[RPBE on r²SCAN+rVV10 geometries] slab of hexagonal wurtzite Al0.75Sc0.25N(0001) in contact on both sides with the Zr-terminated surface of short-circuited ZrB2(0001) electrodes, single-domain ordered alloy film of 8 cation planes, less abundant cation in zigzag chains, atomically sharp contacts to AlB2-type ZrB2 strained to the film (remark: the same calculation in r2SCAN+rVV10 missed its lab check; carriers spilled into the film in r2SCAN+rVV10, so barriers and fields reflect a pinned band edge, not the interface; includes any change in the interface's bonding): change in the electron barrier on polarization switching (pointing away from the electrode minus toward it) = -1.81 eV
[r²SCAN molecular dynamics] hafnium oxide, knocked-on oxygen atom, monoclinic baddeleyite structure, axes a < b < c, β = 99°, bonded to 4 Hf, 192-atom cell at 0 K, kicked along [-1 0.34 0.28], 20° from pointing at a bonded neighbour, on a line that passes 0.7 Å from the Hf atom 2.0 Å ahead, one trajectory after a recoil of 29.7 eV (remark: the pseudopotentials are a few % off in the closest collision): distance of the struck atom from its site (at 28.26 fs) = 1.71 Å, distance of the struck atom from its site (at 42.46 fs) = 2.21 Å, distance of the struck atom from its site (at 61.99 fs) = 2.33 Å, distance of the struck atom from its site (at 92.83 fs) = 2.83 Å, distance of the struck atom from its site (at 140.58 fs) = 2.76 Å, distance of the struck atom from its site (at 210.61 fs) = 2.98 Å
[DFT (r2SCAN)] F_O defect in amorphous InGaZnO4 with a low mass density of 4.75 g cm⁻³, oxygen position formerly bound to gallium (1.80 Å) and zinc (1.91, 2.10 Å), electron chemical potential at the CBM, atomic references ½F2 and ½O2 (remark: a learned potential made the glass; not checked against measurements; one site in one model; in a larger cell the conduction band may take its electrons): formation energy (charge -1) = 0.69 eV
[RPBE//rev-vdW-DF2] atomic H adsorbed on Ru(0001) precovered with 1.9 PhEt per nm², 1.59 nm² cell, PhEt: ethylbenzene (remark: the same calculation in rev-vdW-DF2 missed its lab check on clean surfaces; the clean surface's cell may differ in width): change in adsorption energy from the clean surface (positive if weaker) = -0.07 eV
[rev-vdW-DF2] single arsenic atom substituted into the molybdenum lattice 1.4 Å beneath the (100) face: height of As above the clean surface's top atoms = -1.18 Å, displacement of As from the lattice site = 0.47 Å, distance from As to the nearest Mo = 2.47 Å, Bader charge of As = -0.67 e, largest displacement of a host atom = 0.29 Å
[DFT (r2SCAN)] baddeleyite (zirconia), Cu_{Zr} defect, charge -3, atom: O with 2 Zr at 1.96 to 2.05 Å and 1 Cu at 1.97 Å, 2.0 Å from the defect: Bader charge of O (ground state) = -1.26 e, change in the Bader charge of O (from the perfect crystal) = 0.04 e
[rev-vdW-DF2] CHC adlayer on the Si-terminated (10-11) surface of hexagonal MoSi2, supercell area of 1.07 nm² (remark: not checked against measurements; the surface itself rearranges): mean formation energy per adsorbate (8.4 per nm², against CH4(g) and H2(g)) = 3.21 eV, mean formation energy per adsorbate (9.4 per nm², against CH4(g) and H2(g)) = 3.32 eV, mean formation energy per adsorbate (12.2 per nm², against CH4(g) and H2(g)) = 3.55 eV, mean formation energy per adsorbate (14.1 per nm², against CH4(g) and H2(g)) = 3.78 eV
[DD-PBE0 on HSE06 geometries] diamond cubic Si (Fd-3m), interstitial Mn, charge 0, spin 3/2, about C3v symmetry, nucleus: Mn with 10 Si at 2.42 to 2.79 Å, part of the defect and with the most spin (remark: not checked against measurements): quadrupole coupling eQVzz/h of ⁵⁵Mn = 24.8 MHz